SnF4 surface with (001) orientation, reaction Sn(CH3COO)2* + F* + CH3COOH(g) → Sn(CH3COO)3* + HF(g) at a top Sn atom (originally bonded to 6 F), 1.65 nm² surface cell; RPBE//r2SCAN+rVV10 (remark: not checked against measurements); ligand-uptake reaction energy: -0.01 eV
reaction Hf(NH3)Cp2* → Hf(NH2)Cp2* + H* on Hf/N-terminated HfN(100); harmonic transition-state theory on optB88-vdW//rev-vdW-DF2 (remark: the same calculation in rev-vdW-DF2 missed its lab check on barriers; the barrier may be far too high, as the path may not begin at the reactant's lowest pose; DFT didn't follow the whole path); lg(k_fwd/s⁻¹) at 200 °C: 1.2; lg(k_fwd/s⁻¹) at 300 °C: 3.3; lg(k_fwd/s⁻¹) at 400 °C: 4.8; log10 of the reverse rate constant in s⁻¹ at 300 °C, per site at unit coverages: -12.0
(0001)-oriented beta-Si3N4 with surface concentrations of 6.0 NH2/nm2 and 6.0 NH/nm2, reaction Si-N-H* + AlMe3 → Si-N-AlMe2* + CH4 (next cycle's ligand exchange; following N-H* + SiCl4 → N-SiCl3* + HCl and then N-SiCl3* + NH3 → N-SiCl2(NH2)* + HCl and then N-SiCl2(NH2)* + NH3 → N-SiCl(NH2)2* + HCl and then N-SiCl(NH2)2* + NH3 → N-Si(NH2)3* + HCl; the grafted Si is bonded to one NH of the surface), 1.50 nm² supercell; r2SCAN+rVV10 (remark: not checked against measurements); binding energy of the reactant to the surface (negative if bound): -1.61 eV; reaction energy from separated reactants to separated products: -2.05 eV; E(separated products) − E(separated reactants) at the best site found: -2.34 eV; energy change on going from infinitely separated reactants to surface-bound products, before any desorb: -2.17 eV; ΔE for desorption of the volatile product: 0.12 eV
zinc blende AlN co-doped with 16.7% Ca and 16.7% Ge on the cation sites, stress-free, Al32Ca8Ge8N48 SQS supercell, one configuration; HSE06 on r2SCAN+rVV10 geometries (remark: not checked against measurements); total energy relative to the wurtzite structure: 55.7 meV per formula unit
polar orthorhombic (Pca21) ZrO2 with Zn on 6.25% of the cation sites and Mo on 6.25% of the cation sites, stress-free, Zr28Zn2Mo2O64 SQS supercell, one configuration; PBEsol; tr(ε^S)/3 (static, relative): 29.3; ε_a at fixed strain (static, long axis): 24.0; constant-strain static dielectric constant, b-axis component: 32.0; ε_33^S (static, polar axis c): 31.8
reaction Ti(CH3)(NH2)Cp2* + H* → Ti(NH2)Cp2* + CH4* on N/Ti-terminated TiN(100); harmonic transition-state theory on RPBE//rev-vdW-DF2; log₁₀(k_1/s⁻¹), forward step, per site with θ = 1 for each adsorbed reactant, T = 200 °C: 3.2; log₁₀(k_1/s⁻¹), forward step, per site with θ = 1 for each adsorbed reactant, T = 300 °C: 4.9; log₁₀(k_1/s⁻¹), forward step, per site with θ = 1 for each adsorbed reactant, T = 400 °C: 6.1; log10 of the reverse rate constant in s⁻¹ at 300 °C, per site at unit coverages: -3.5
GaN(10-10) surface with one NH2 on every surface Ga atom and one H on every surface N atom, etch step *Ga + *NH + HCl(g) + H2O(g) → *Ga-Cl + *NH-H + H2O(g) (HCl splitting its H-Cl bond over Ga and NH, with H2O as the proton's relay), 0.99 nm² surface cell; rev-vdW-DF2//r2SCAN+rVV10 (remark: not checked against measurements); reaction energy from separated reactants to separated products: 0.92 eV
Ga vacancy near the interface of Si3N4 on the polar faces of Al0.25Ga0.75N, interface 1, metal-polar (0001) surface of Al0.25Ga0.75N adjoining Si3N4: site 0.7 Å within Al0.25Ga0.75N, bonded to 4 N; HSE06 (remark: one site in one model); total spin magnetization in charge state +2: 1 μ_B; closest N–N distance across the vacancy at charge +2: 1.28 Å; largest atomic Hirshfeld spin population, on N, charge state +2: 0.74 μ_B
tantalum monoarsenide (TaAs) in #109, freestanding [100]-oriented nanowire, 1.86 nm in diameter,, 54 atoms per unit cell, composition Ta27As27; PBEsol on rescaled r2SCAN geometries (remark: partly reconstructed from the ideal cut); maximum magnetic moment per atomic site: 0.40 μ_B; lowest site magnetic moment (largest moment taken as positive): -0.06 μ_B; Σμ_i over all atoms in the 54-atom cell: 0.38 μ_B
monolayer In2Se2Te in the α-In2Se3 structure with atomic sequence Se–In–Se–In–Te from bottom to top, polar form with its fourfold metal at the bottom, uniform polarization reversal at fixed lattice; r2SCAN+rVV10 (remark: not checked against measurements; rough, as the gap is nearly or fully closed); polarization switching barrier starting from the polar form: 68.35 meV per 5-atom cell; ΔE_sw back from the reversed form: 70.29 meV per 5-atom cell
diamond (110) (H-terminated apart from the reacting site), reaction SiH3* → SiH3(g) (desorption of a radical) at a surface C atom, H* on an C next to the site, 1.07 nm² cell; r2SCAN+rVV10 (remark: not checked against measurements); ΔE_des: 2.64 eV
Ge on Ga's site near the interface of amorphous Al2O3 on amorphous InGaZnO4, 0.2 Å into the amorphous InGaZnO4 from interface 2, at a site bonded to 5 O, Fermi level at the VBM of amorphous InGaZnO4, against Ge and α-Ga; HISS (remark: one site in one model; a hybrid's energy for a metal is a doubtful reference; not checked against measurements); formation energy, charge state +1: -2.27 eV
clean Mo(110), C atom (bonded to H, 2 C and Ni, and to Mo of the surface; one of 2 alike) of intact adsorbed NiCp2, surface concentration Γ = 0.89 nm⁻²; PBEsol ΔSCF on r2SCAN+rVV10 geometries (remark: its lab check passed, but had no case like this; partly dissociated, with a bond stretched by over 18%; at best metastable, as a reacted form is lower); C 1s binding energy (referenced to the Fermi level, calibrated to one measured line): 284.29 eV
product complex of the gas-phase protolysis MoHCp(CO)3 + HCl → MoHCl(CO)3 + CpH, in the singlet electronic state; ωB97X-D3(BJ); ΔS with respect to the free reactants at 298 K and 1 bar: -148.9 J/(mol K); sum of Hirshfeld charges on the atoms of the first reactant: 0.31 e
amorphous In2O3, In atom (with a share of the trapped electrons; neighbours O at 2.21, 2.23, 2.26, 2.26 and 2.53 Å; nearest metal In at 3.12 Å; 1.76 Å from the defect) at an O vacancy (charge 0; the missing O was bonded to 4 In; nearest metals In at 1.8 Å, In at 1.9 Å, In at 2.2 Å, In at 2.9 Å and In at 3.5 Å); HSE06 on r2SCAN geometries (remark: such values missed their lab check, which had only other elements; a learned potential made the glass; it may ionize in a larger cell); C_Q (e²qQ/h) of ¹¹⁵In: 160 MHz; quadrupolar asymmetry: 0.50
clean Si0.5Ge0.5(100)-p(2×2) surface with buckled dimers, one impact of a neutral 50 eV Ar atom, incident along the normal, aimed at a point 0.1 Å from the highest Si atom, on a line that passes 0.10 Å from Si 0.9 Å below the top and 1.97 Å from Ge 3.1 Å below the top, slab at 0 K, at the moment of the greatest force on the projectile; r2SCAN molecular dynamics (remark: the slab is thin for this impact; one trajectory, not a mean); signed depth of the projectile from the uppermost host atom (positive downward): -0.21 Å
reaction H2* → 2 H* on Al-terminated Al3Ta(110) precovered with 21.5 H per nm², surface cell area 1.4 nm²; harmonic transition-state theory on RPBE//rev-vdW-DF2 (remark: the layer rearranges into a higher form than its reference, and a lower one may exist; the barrier may be too high, as the path starts above the reactants' lowest state; the layer is metastable; the products may have a lower form, or attract); log10 of the reverse rate constant in s⁻¹ at 300 °C, per site at unit coverages: 7.6
4H-carborundum in #186, Si–H defect pair (Si_C–H_i), minimum-energy configuration at every charge state; r2SCAN (remark: not checked against measurements); defect relaxation volume in charge state -1 at E_F = E_VBM: 18.5 Å^3; trace of the relaxation volume tensor for q = -1, E_F at the CBM: 18.1 Å^3; linear strain dependence of the formation energy under in-plane biaxial tension on (001), defect charge -1, Fermi level pinned at the valence band edge: -419 meV/%; minimum ∂E_form/∂ε over orientations, uniaxial tension along [100] with lateral relaxation, charge state -1, Fermi level at E_v: -171 meV/%; max. dE_f/dε over orientations (uniaxial stress ∥ [100], tensile ε > 0, q = -1, E_F = E_VBM): -166 meV/%
the reaction MoO2Br* → MoO2* + Br* on Mo/Si-terminated tetragonal MoSi2(110); rev-vdW-DF2 (remark: this method puts whole depositions too far uphill); Δ_rE for separately adsorbed species: 0.09 eV
a-InZnO (In:Zn = 1:2), O atom (bonded to 2 In and 2 Zn; 3.16 Å from the defect) at interstitial H (charge -1; as a hydroxyl; nearest metals Zn at 2.5 Å, Zn at 2.6 Å, Zn at 2.7 Å, Zn at 2.8 Å and Zn at 2.9 Å); LAK on r2SCAN geometries (remark: such values missed their lab check; a learned potential made the glass; it may ionize in a larger cell; metals trap two of the electrons, and in HSE06 such forms are almost never as stable as charge +1; includes a lasting rearrangement of the glass; the sign means little, as η is near 1); NQCC C_Q for ¹⁷O: -3.03 MHz
clean Rh(111), O atom (bonded to Mo) of intact adsorbed MoOCl4, surface concentration Γ = 1.01 nm⁻²; PBEsol ΔSCF on r2SCAN+rVV10 geometries (remark: not checked against measurements; at best metastable, as a reacted form is lower; a charge-transfer final state, so the main line may lie higher); ΔBE(O 1s) vs. O bonded to Mo in MoOCl4(g) (adsorbate-free surface work function Φ added): -3.62 eV
single Pd atom adsorbed on Au(111); r2SCAN+rVV10 (remark: this method missed its lab check on metal adatoms); ΔE_ads from the free atom (negative = exothermic): -3.310 eV
Sn_2 cluster on a 1T-PtSe2 monolayer, no chemical reaction with the support; HSE06+D3(BJ)//r2SCAN+rVV10 (remark: the same calculation in r2SCAN+rVV10 missed its lab check; the program warned about an electronic state); relative energy of the upright or heaped isomer with respect to the flat-lying isomer: 1.04 eV
the reaction Ru(cymene)(chd)* + O* → Ru(cymene)* + cyclo[CH(O)CH2CH2CHCHCH]* on Ru(10-15) precovered with 5.9 O per nm², 1.69 nm² cell, chd: 1,3-cyclohexadiene, cymene: p-cymene; RPBE//rev-vdW-DF2 (remark: the layer rearranges into a higher form than its reference, and a lower one may exist; an adsorbate's ring lies on the surface, and has nearly left its metal; an adsorbed state may be short-lived; it may split as it lands; the barrier may be far too high, as the path may not begin at the reactant's lowest pose; the search may have missed a lower arrangement of the layer; a lower path, on which other bonds change too, may exist; an earlier saddle may be higher); ΔE‡ from the separately adsorbed reactants: 0.84 eV
an NbOI2-type monolayer of NbOBr2, at -1% biaxial strain, uniform polarization reversal at fixed lattice; PBEsol (remark: not checked against measurements); energy barrier for polarization switching: 1.31 meV per 8-atom cell
adsorbate-free amorphous InGaZnO4, one impact of a neutral 25 eV Ar atom, normal incidence, impact line 0.86 Å from an O atom 2.0 Å below the top and 1.02 Å from a Zn atom 2.0 Å below the top, slab at 0 K; r2SCAN molecular dynamics (remark: one trajectory, not a mean; a learned potential made the glass); maximum recoil energy of any In target atom: 1.71 eV; maximum recoil energy of any Ga target atom: 1.85 eV; maximum recoil energy of any Zn target atom: 8.61 eV
α-cristobalite SiO2(101) slab bearing 4.9 single silanols (≡Si-OH) per square nanometer of surface, band of the O-H stretch of hydrogen-bonded OH bonded to Ge (the higher in wavenumber of 2 such; one mode per cell) at the reacting site after the step Ge-O-H* + Hf(NMe2)4 → Ge-O-Hf(NMe2)3* + HNMe2 (earlier: GeCl4 binds at O-H and loses Cl as HCl, then H2O replaces the grafted group's Cl with OH, releasing HCl (three times)), cell area 1.6 nm²; rev-vdW-DF2 (remark: not checked against measurements; the product may have lower forms); surface-normal component of the infrared intensity per cell: 27 km/mol
gas-phase ligand exchange Ir(Me-amd)(CO)2 + Si2H6 → IrH(CO)2 + CH3NC(CH3)N(CH3)SiH2SiH3, Me-amd: N,N'-dimethylacetamidinate; PW6B95-D3(BJ)//ωB97X-D3(BJ) (remark: not checked against measurements); 298 K enthalpy of the transition structure for elementary step 1 of 2 on the singlet PES relative to infinitely separated reactants: 35.4 kJ/mol
O vacancy binding two H atoms in amorphous In-Ga-Zn-O (In:Ga:Zn = 1:3:6), per-site values, averaged; HISS + transition-state theory with r2SCAN prefactors (remark: a learned potential made the glass; not checked against measurements; a larger cell would probably lower r2SCAN's barrier at some sites); decimal logarithm of the per-second rate of the lowest-barrier step from two metal-bonded H to H2 at 100 °C, charge 0: -5.4; decimal logarithm of the per-second rate of the lowest-barrier step from two metal-bonded H to H2 at 250 °C, charge 0: 0.0; decimal logarithm of the per-second rate of the lowest-barrier step from two metal-bonded H to H2 at 400 °C, charge 0: 2.9
gas-phase reaction V(SiMe3)Cl3 → VCl3 + SiMe3; a collision-limit estimate on ωB97M-V//PBE0-D3(BJ) (remark: not checked against measurements); log10 of an upper bound on the high-pressure rate constant in s⁻¹ at 200 °C: 1.2; log10 of an upper bound on the high-pressure rate constant in s⁻¹ at 300 °C: 4.4; log10 of an upper bound on the high-pressure rate constant in s⁻¹ at 400 °C: 6.6
titanium trialuminide (Al3Ti) in #139, freestanding [001]-oriented nanowire, 1.06 nm in diameter,, TiAl3-type D0_22 lattice, Al36Ti12 per 48-atom wire period, temperature 300 K, current along the axis, atom-projected onto spheres; r2SCAN (remark: partly reconstructed from the ideal cut; magnetic here, unlike the bulk, perhaps spuriously; functionals differ widely on its moments; another spin state competes); ballistic conductance fraction at undercoordinated sites: 73.0 %
gas-phase protolysis Sn(N(CH3)2)4 + HI → Sn(N(CH3)2)3I + HN(CH3)2; ωB97X-D3(BJ); r(Sn–I) for the bond formed in the first product: 2.67 Å; MBO of the newly formed Sn–I bond in product 1: 0.97; Hirshfeld partial charge on the Sn atom of the first product: 0.58 e; H-N bond length in the second product (bond formed by the reaction): 1.01 Å; BO_Mayer(H–N) of the new bond in product 2: 0.98